Calculated properties

At the DFT-PBEsol level, the band of the O-H stretch of weakly hydrogen-bonded OH bonded to three La (the higher in wavenumber of 2 such; one mode per cell) at the reacting site before the step O-H* + O-HfCl3* → (O)2HfCl2* + HCl (earlier: HfCl4 binds at O-H and loses Cl as HCl) on La2O3(0001) (hexagonal, hydroxylated, 10.0 OH/nm²) (computational cell 1.2 nm² in area) (remark: not checked against measurements; one of several forms of this termination; rough, from few k-points) shows an infrared intensity (per cell, summed over both in-plane directions) of 290 km/mol.

According to DFT-PBEsol, the band of the Si-O stretch of OH bonded to Si (mixed with the bend of OH bonded to Si; motion of the slab's own bonds; the lower in wavenumber of 2 such; 3 modes per cell) at the reacting site before the step Sn-O-H* + HfCl4 → Sn-O-HfCl3* + HCl (earlier: SnCl4 binds at O-H and loses Cl as HCl, then H2O replaces the grafted group's Cl with OH, releasing HCl (three times)) on α-cristobalite SiO2(101) slab bearing 4.9 single silanols (≡Si-OH) per square nanometer of surface (computational cell 1.6 nm² in area) (remark: not checked against measurements; rough, from few k-points) has an infrared intensity (per cell, summed over both in-plane directions) of 470 km/mol.

According to r²SCAN+rVV10, the band of the bend of OH bonded to Ga (the lower in wavenumber of 2 such; one mode per cell) at the reacting site before the step O-GaMe2* + H2O → O-GaMe(OH)* + CH4 (earlier: GaMe3 binds at O-H and loses Me as CH4) on a-InGaZnO4 terminated by OH at an areal density of 6.9 nm⁻² (computational cell 1.2 nm² in area) (remark: not checked against measurements; one small patch, and a learned potential made the glass) has an infrared intensity (per cell, field normal to the surface) of 21 km/mol.

According to DFT-PBEsol, the band of the C-H stretch of CH3 bonded to Mo and Si (the highest in wavenumber of 3 such; 2 modes per cell) at the reacting site before the step F* + SiMe3* → SiMe3F (earlier: SiMe3F dissociates at its bond to F) on adsorbate-free Mo(110) (computational cell 1.1 nm² in area) (remark: not checked against measurements) has an infrared intensity (per cell, field normal to the surface) of 3.0 km/mol.